According to B3LYP-D4/C-PCM, HF-induced splitting of Si(OSiH3)2Cl-OSiH3 (SiO2 model cluster) at its Si–O bond under aqueous conditions (3 added explicit waters, c(etchant) = 1 mol/L, along the associative path) (remark: this method missed its lab check) has a Gibbs energy rise at 25 °C (between the two points that set ωB97M-V's barrier) of 63.5 kJ/mol.

At the B3LYP-D4/C-PCM level, the rupture of the Si–N linkage of SiF3-N(SiH3)2, a molecular model of silicon nitride, by HF together with HCl in aqueous medium (associative route in 1 M pre-associated etchant with 3 extra explicit solvent waters) (remark: this method missed its lab check; ωB97M-V's Si-N barriers are far below those from measured etch rates) shows a Gibbs energy rise at 25 °C (between the two points that set ωB97M-V's barrier) of 45.6 kJ/mol.

According to B3LYP-D4/C-PCM, the aqueous cleavage of the Si-C bond of Si(OSiH3)3-CH3 (a cluster model of a low-k organosilicate) by OH⁻ (3 further explicit waters, etchant at 1 mol/L, associative path) (remark: this method missed its lab check; B3LYP-D4 and ωB97M-V disagree, so the saddle may be misplaced) has a Gibbs energy rise at 25 °C (between the two points that set ωB97M-V's barrier) of 164.4 kJ/mol.

According to B3LYP-D4/C-PCM, the breaking of the Ga-As bond in a cluster model of GaAs, Ga(OH)2(H2O)-AsH2, on reaction with OH⁻ in the aqueous phase (no further explicit waters, etchant at 1 mol/L, hydrolysis) (remark: this method missed its lab check; the metal has fewer neighbors than in many solids, so may react far more easily than its film; the metal may hold too few waters; with so few waters the separated reactants lie too high, so the etchant seems too reactive; ωB97M-V's barriers on metals are below measured ones) has a Gibbs energy rise at 25 °C (between the two points that set ωB97M-V's barrier) of 109.1 kJ/mol.

At the B3LYP-D4/C-PCM level, the P–O cleavage reaction of PH(O)(OCH2CH3)-OCH2CH3 with OH⁻ (solvent: water) (3 added explicit waters, c(etchant) = 1 mol/L, along the associative path) (remark: this method missed its lab check) shows a Gibbs energy rise at 25 °C (between the two points that set ωB97M-V's barrier) of 75.9 kJ/mol.

According to B3LYP-D4/C-PCM, the aqueous cleavage of the Si-Br bond of Si(SiH3)3-Br (a cluster model of silicon after a halogen's etch) by HO2⁻ (keeping its O-O bond) (3 further explicit waters, etchant at 1 mol/L, associative path) (remark: this method missed its lab check; rough, as its top isn't a saddle) has a Gibbs energy rise at 25 °C (between the two points that set ωB97M-V's barrier) of 38.9 kJ/mol.

At the B3LYP-D4/C-PCM level, oxidation by aqueous HO2⁻ of the Ge–Ge bond in germanium modeled as a Ge(GeH3)2F–GeH3 cluster (3 extra explicit H2O, [etchant] = 1 M, multistep oxidation pathway) (remark: this method missed its lab check; ωB97M-V's barriers for Ge and SiGe are far above those from measured etch rates) shows a Gibbs energy rise at 25 °C (between the two points that set ωB97M-V's barrier) of 63.6 kJ/mol.

According to B3LYP-D4/C-PCM, the wet-etch step in which aqueous HF2⁻ breaks the Si-Ge bond of Si(OSiH3)(GeH3)2-GeH3 (cluster model for SiGe with native oxide on top) (3 added explicit waters, c(etchant) = 1 mol/L, along the associative path) (remark: this method missed its lab check; rough, as its top isn't a saddle; ωB97M-V's barriers for Ge and SiGe are far above those from measured etch rates) has a Gibbs energy rise at 25 °C (between the two points that set ωB97M-V's barrier) of 85.3 kJ/mol.

According to B3LYP-D4/C-PCM, HF-induced splitting of Si(OH)2F-OSi(OH)3 (SiO2 model cluster) at its Si–O bond under aqueous conditions (3 added explicit waters, c(etchant) = 1 mol/L, along the associative path) (remark: this method missed its lab check) has a Gibbs energy rise at 25 °C (between the two points that set ωB97M-V's barrier) of 29.0 kJ/mol.

At the B3LYP-D4/C-PCM level, the aqueous cleavage of the Si-N bond of SiH2(NH2)-NHSiH3 (a cluster model of hydrogen-rich nitride or polysilazane) by acid hydrolysis with H3O⁺ (3 further explicit waters, etchant at 1 mol/L, associative path) (remark: this method missed its lab check; probably overstates the barrier, as another protonated group would leave first; rough, as its top isn't a saddle; ωB97M-V's Si-N barriers are far below those from measured etch rates) shows a Gibbs energy rise at 25 °C (between the two points that set ωB97M-V's barrier) of 18.5 kJ/mol.

At the B3LYP-D4/C-PCM level, ethylenediamine-promoted Ge–Si bond hydrolysis of the SiGe cluster model GeH2(SiH3)-SiH3 in water (extra explicit H2O: 3, etchant: 1 mol/L, pathway: direct, no adduct) (remark: this method missed its lab check; rough, as its top isn't a saddle; ωB97M-V's barriers for Ge and SiGe are far above those from measured etch rates) shows a Gibbs energy rise at 25 °C (between the two points that set ωB97M-V's barrier) of 151.6 kJ/mol.

According to B3LYP-D4/C-PCM, the Si–H cleavage reaction of SiH2F-H with OH⁻ in water (3 added explicit waters, c(etchant) = 1 mol/L, along the associative path) (remark: this method missed its lab check) has a Gibbs energy rise at 25 °C (between the two points that set ωB97M-V's barrier) of 56.8 kJ/mol.

According to B3LYP-D4/C-PCM, the aqueous cleavage of the Ge-Si bond of GeH(OH)2-SiH3 (a cluster model of SiGe) by HF2⁻ (3 further explicit waters, etchant at 1 mol/L, direct path with no adduct) (remark: this method missed its lab check; ωB97M-V's barriers for Ge and SiGe are far above those from measured etch rates) has a Gibbs energy rise at 25 °C (between the two points that set ωB97M-V's barrier) of 160.6 kJ/mol.

At the B3LYP-D4/C-PCM level, neutral In–P bond hydrolysis in In(OH)2(H2O)–PH2 (InP cluster model) in water (hydrolytic cleavage in neat water with 4 additional explicit waters) (remark: this method missed its lab check; rough, as its top isn't a saddle; the metal has fewer neighbors than in many solids, so may react far more easily than its film; the metal may hold too few waters; ωB97M-V's barriers on metals are below measured ones) shows a Gibbs energy rise at 25 °C (between the two points that set ωB97M-V's barrier) of 111.4 kJ/mol.

According to B3LYP-D4/C-PCM, the aqueous cleavage of the In-O bond of [In(OH)3-OSi(OH)3]⁻ (a cluster model of a silicate of In) by H2O2 (keeping its O-O bond) (3 additional explicit waters, etchant concentration 1 mol/L, via initial coordination of the entering group to the metal) (remark: this method missed its lab check; the metal has fewer neighbors than in many solids, so may react far more easily than its film; the metal may hold too few waters; ωB97M-V's barriers on metals are below measured ones; forms with a further bridge, which can be much lower, were left out) has a Gibbs energy rise at 25 °C (between the two points that set ωB97M-V's barrier) of 31.6 kJ/mol.

According to B3LYP-D4/C-PCM, the breaking of the Ge-Si bond in a cluster model of SiGe, GeH(SiH3)F-SiH3, on reaction with OH⁻ in the aqueous phase (3 added explicit waters, c(etchant) = 1 mol/L, along the associative path) (remark: this method missed its lab check; rough, as its top isn't a saddle; a lower path may exist; ωB97M-V's barriers for Ge and SiGe are far above those from measured etch rates) has a Gibbs energy rise at 25 °C (between the two points that set ωB97M-V's barrier) of 167.9 kJ/mol.

According to B3LYP-D4/C-PCM, H3PO4-assisted hydrolysis of the Si–O bond in Si(OH)3-OGa(OH)2(H2O) (gallium silicate cluster model) in aqueous solution (3 added explicit waters, c(etchant) = 1 mol/L, along the associative path) (remark: this method missed its lab check; the metal has fewer neighbors than in many solids, so may react far more easily than its film; the metal may hold too few waters; forms with a further bridge, which can be much lower, were left out) has a Gibbs energy rise at 25 °C (between the two points that set ωB97M-V's barrier) of 92.8 kJ/mol.

According to B3LYP-D4/C-PCM, the aqueous Si(OH)3-CH2CH2SiH3 + F⁻ reaction (Si-C cleavage, SiC or SiCO cluster model) (3 added explicit waters, c(etchant) = 1 mol/L, along the associative path) (remark: this method missed its lab check) has a Gibbs energy rise at 25 °C (between the two points that set ωB97M-V's barrier) of 190.4 kJ/mol.

According to B3LYP-D4/C-PCM, the aqueous oxidation of the Si-H bond of Si(OSiH3)2(SiH3)-H (a cluster model of silicon's native oxide) by HO2⁻ (3 extra explicit H2O, [etchant] = 1 M, multistep oxidation pathway) (remark: this method missed its lab check) has a Gibbs energy rise at 25 °C (between the two points that set ωB97M-V's barrier) of 39.3 kJ/mol.

At the B3LYP-D4/C-PCM level, the aqueous cleavage of the Si-Si bond of SiH(OH)-SiH2 in the ring SiH(OH)(SiH2)4 (a cluster model of amorphous silicon) by F⁻ (3 further explicit waters, etchant at 1 mol/L, associative path) (remark: this method missed its lab check) shows a Gibbs energy rise at 25 °C (between the two points that set ωB97M-V's barrier) of 63.5 kJ/mol.

At the B3LYP-D4/C-PCM level, H2SO4-induced splitting of Si(OSiH3)F2-OSiH3 (SiO2 model cluster) at its Si–O bond under aqueous conditions (associative route in 1 M pre-associated etchant with 3 extra explicit solvent waters) (remark: this method missed its lab check) shows a Gibbs energy rise at 25 °C (between the two points that set ωB97M-V's barrier) of 65.8 kJ/mol.

At the B3LYP-D4/C-PCM level, the aqueous cleavage of the Si-O bond of SiF-O at a corner of the cage Si4O6, whose other corners bear H (a cluster model of SiO2) by acid hydrolysis with H3O⁺ (3 further explicit waters, etchant at 1 mol/L, associative path) (remark: this method missed its lab check; probably too high, as the hydronium must stay beside the bond) shows a Gibbs energy rise at 25 °C (between the two points that set ωB97M-V's barrier) of 60.5 kJ/mol.

According to B3LYP-D4/C-PCM, H2F3⁻-mediated Si–O bond scission in aqueous Si(CH3)3-OSi(OH)3 (a molecular model of a silylated oxide or low-dielectric-constant film) (extra explicit H2O: 3, etchant: 1 mol/L, pathway: direct, no adduct) (remark: this method missed its lab check) has a Gibbs energy rise at 25 °C (between the two points that set ωB97M-V's barrier) of 91.2 kJ/mol.

According to B3LYP-D4/C-PCM, Si–F bond cleavage in SiF3-F by NH3 in aqueous solution (3 added explicit waters, c(etchant) = 1 mol/L, along the associative path) (remark: this method missed its lab check) has a Gibbs energy rise at 25 °C (between the two points that set ωB97M-V's barrier) of 74.6 kJ/mol.

At the B3LYP-D4/C-PCM level, the wet-chemical oxidation of silicon by an aqueous HF/H2O2 mixture as modeled at the Si-Si bond of the Si(SiH3)(OH)2-SiH3 cluster (3 additional explicit water molecules, 1 M preassociated etchant, stepwise oxidation) (remark: this method missed its lab check) shows a Gibbs energy rise at 25 °C (between the two points that set ωB97M-V's barrier) of 77.7 kJ/mol.

At the B3LYP-D4/C-PCM level, hydrolysis of Si(GeH3)(OH)2–GeH3 (a cluster mimicking SiGe) at the Si–Ge bond promoted by NH3(aq) (3 added explicit waters, c(etchant) = 1 mol/L, along the associative path) (remark: this method missed its lab check; ωB97M-V's barriers for Ge and SiGe are far above those from measured etch rates) shows a Gibbs energy rise at 25 °C (between the two points that set ωB97M-V's barrier) of 61.8 kJ/mol.

According to B3LYP-D4/C-PCM, the aqueous cleavage of the Si-Si bond of Si(SiH3)F2-SiH3 (a cluster model of silicon) by water (helped by F⁻) (3 further explicit waters, etchant at 1 mol/L, associative path) (remark: this method missed its lab check) has a Gibbs energy rise at 25 °C (between the two points that set ωB97M-V's barrier) of 72.6 kJ/mol.

At the B3LYP-D4/C-PCM level, the reaction in which peracetic acid oxidizes the Ge–Si bond of the SiGe model cluster GeH3–SiH3 in water (one-step oxidation pathway at c_etchant = 1 M, model with 3 additional explicit H₂O) (remark: this method missed its lab check; ωB97M-V's barriers for Ge and SiGe are far above those from measured etch rates) shows a Gibbs energy rise at 25 °C (between the two points that set ωB97M-V's barrier) of 102.9 kJ/mol.

At the B3LYP-D4/C-PCM level, the Ta–O bond-breaking step in the wet etching of Ta2O5 (modeled by the TaO(OH)2-OTaO(OH)2 cluster) by aqueous HO2⁻ with retention of the etchant's O–O bond (3 additional explicit waters, etchant concentration 1 mol/L, via initial coordination of the entering group to the metal) (remark: this method missed its lab check; rough, as its top isn't a saddle; the metal has fewer neighbors than in many solids, so may react far more easily than its film; the metal may hold too few waters; ωB97M-V's barriers on metals are below measured ones; forms with a further bridge, which can be much lower, were left out) shows a Gibbs energy rise at 25 °C (between the two points that set ωB97M-V's barrier) of 55.1 kJ/mol.

According to B3LYP-D4/C-PCM, the SiH2(GeH3)-GeH3 + H2SO5 reaction in water (Si–Ge bond oxidation, cluster model of SiGe) (one-step oxidation mechanism, with 3 additional explicit waters, etchant as a preformed complex at 1 M) (remark: this method missed its lab check; ωB97M-V's barriers for Ge and SiGe are far above those from measured etch rates) has a Gibbs energy rise at 25 °C (between the two points that set ωB97M-V's barrier) of 113.0 kJ/mol.

At the B3LYP-D4/C-PCM level, Ge-Si bond oxidation in an aqueous medium with HO2⁻ as the oxidant (SiGe represented by a Ge(OH)2F-SiH3 cluster) (3 extra explicit H2O, [etchant] = 1 M, multistep oxidation pathway) (remark: this method missed its lab check; ωB97M-V's barriers for Ge and SiGe are far above those from measured etch rates) shows a Gibbs energy rise at 25 °C (between the two points that set ωB97M-V's barrier) of 66.5 kJ/mol.

At the B3LYP-D4/C-PCM level, the wet-etch step in which aqueous F⁻ breaks the Ge-Si bond of the SiGe cluster model GeH(SiH3)2-SiH3 (extra explicit H2O: 3, etchant: 1 mol/L, pathway: direct, no adduct) (remark: this method missed its lab check; ωB97M-V's barriers for Ge and SiGe are far above those from measured etch rates) shows a Gibbs energy rise at 25 °C (between the two points that set ωB97M-V's barrier) of 182.1 kJ/mol.